{"compound": "Rh(111) with a top layer of composition Rh0.75Si0.25", "method": "PBEsol", "remark": "the added element's arrangement is assumed", "d-band centre of top-layer Rh with respect to EF [eV]": -1.74}